Simulation summary

According to RPBE//r2SCAN+rVV10, the etch step (*F)(*PH)GaF2 → the surface without it + GaF3(g) (GaF3 leaving; once the site has reacted with 3 HF) on clean GaP(110) slab (surface area of 1.25 nm² per cell) (remark: not checked against measurements; it's only for a move to another site) has a reaction energy excluding product desorption of 0.04 eV.

At the rev-vdW-DF2//r2SCAN+rVV10 level, the reaction Si* + WF6(g) → [1 W in Si's place, with 2 F adsorbed]* + SiF4(g) at a top Si atom (originally bonded to 4 O) on amorphous SiO2 presenting 1.4 free OH per nm² (surface area of 1.45 nm² per cell) (remark: not checked against measurements; a state may be metastable; another Si also takes a fifth neighbour, which the equation doesn't show; one patch of a glass that a learned potential made; the site is in a strained three-membered ring; the surface is metastable, as it has a lower form) shows a conversion reaction energy of -1.79 eV.